## β-Si3N4(0001) covered with NH2 (6.0 nm⁻²) and NH (6.0 nm⁻²), one impact of a neutral 50 eV Ar atom, θi = 0°, aimed at a spot 0.1 Å from the highest-lying Si atom, trajectory line 0.52 Å from H lying 0.9 Å above the top and 0.98 Å from N lying at the top, T = 0 K, depth counted down from the host's highest atom, negative above it
r2SCAN molecular dynamics results
remark: one trajectory, not a mean
Ek(projectile) at t = 0.8 fs: 50.01 eV
Ek(projectile) at t = 5 fs: 49.95 eV
Ek(projectile) at t = 9.2 fs: 49.22 eV
Ek(projectile) at t = 13.4 fs: 44.71 eV
Ek(projectile) at t = 17.9 fs: 34.64 eV
Ek(projectile) at t = 23.2 fs: 26.43 eV

## bare (100) face of W, one impact of a neutral 15 eV He atom, incident at 90° to the surface plane, undeflected path 1.86 Å from one W and 1.91 Å from a second, both in the topmost layer, target temperature 0 K, depth increasing inward from the highest host atom
r2SCAN molecular dynamics results
remark: one trajectory, not a mean
Ek(projectile) at t = 16.6 fs: 5.52 eV
Ek(projectile) at t = 20.2 fs: 6.90 eV
Ek(projectile) at t = 23 fs: 0.89 eV
Ek(projectile) at t = 51.5 fs: 1.76 eV
Ek(projectile) at t = 115.7 fs: 0.88 eV
Ek(projectile) at t = 178.3 fs: 0.58 eV

## bare (110) face of Mo, one impact of a neutral 50 eV Ar atom, approach at 75° from perpendicular, extrapolated incoming path passing two first-layer Mo atoms at 1.79 and 1.24 Å, target temperature 0 K, depth increasing inward from the highest host atom
r2SCAN molecular dynamics results
remark: one trajectory, not a mean
Ek(projectile) at t = 25.9 fs: 49.90 eV
Ek(projectile) at t = 30.1 fs: 49.82 eV
Ek(projectile) at t = 61.4 fs: 46.84 eV
Ek(projectile) at t = 94 fs: 47.83 eV
Ek(projectile) at t = 128 fs: 48.81 eV
Ek(projectile) at t = 161.9 fs: 48.80 eV

## α-cristobalite SiO2(101) with 4.9 single silanols per nm², after adding 2.5 HF per nm², one impact of a neutral 50 eV Ar atom, normal incidence, aimed 0.1 Å from the highest Si atom, on a line passing 0.65 Å from an F 0.4 Å above the top and 0.10 Å from an Si 1.1 Å below the top, slab at 0 K, depths below the host's highest atom, negative above it
r2SCAN molecular dynamics results
remark: the total energy wasn't well conserved; one trajectory, not a mean
Ek(projectile) at t = 26.1 fs: 13.98 eV
Ek(projectile) at t = 35.7 fs: 4.87 eV
Ek(projectile) at t = 63.4 fs: 4.89 eV
Ek(projectile) at t = 105.4 fs: 3.77 eV
Ek(projectile) at t = 153.4 fs: 2.97 eV
Ek(projectile) at t = 186.4 fs: 3.02 eV

## fluorinated monoclinic HfO2(-111), with 18.3 F per nm², after adding 6.1 HF per nm², one impact of a neutral 50 eV Ar atom, normal impact, in-plane distance from the aim point 1.12 Å for H (depth 2.2 Å) and 0.58 Å for O (depth 2.9 Å), sample at 0 K, depths referenced to the topmost host atom, negative outward
r2SCAN molecular dynamics results
remark: the total energy wasn't well conserved; one trajectory, not a mean
Ek(projectile) at t = 0.8 fs: 50.01 eV
Ek(projectile) at t = 5 fs: 49.99 eV
Ek(projectile) at t = 9.2 fs: 49.94 eV
Ek(projectile) at t = 13.4 fs: 49.93 eV
Ek(projectile) at t = 17.6 fs: 49.96 eV
Ek(projectile) at t = 21.8 fs: 49.86 eV